Calculated properties

| Crystal | Case | Method | Remark | Overall reaction energy per removed atom [eV] |
|---|---|---|---|---|
| HfO2(-111) (monoclinic, fluorinated surface, 18.3 F/nm²) | reaction Hf* + 4 F* + 4 SiCl4(g) → Hf vacancy + HfCl4(g) + 4 SiFCl3(g) at a top Hf atom (originally bonded to 6 F; already out on the surface, 6.3 Å from its lattice site), in a rebuilt form of the surface, 1.31 nm² cell | r²SCAN+rVV10 | this method missed its lab check on which materials etch; the surface has many rebuilt forms, and lower ones may exist; the surface is metastable, as it has a lower form | 1.18 |